First-principles data

[LAK on r2SCAN geometries] amorphous InGaZnO4 of low density (5.24 g/cm³), O atom (bonded to 1 In, 1 Ga and 1 Zn at 1.86 to 2.15 Å), defect-free, quenched sample 7 (remark: such values missed their lab check; a learned potential made the glass): C_Q (e²qQ/h) of ¹⁷O = 3.11 MHz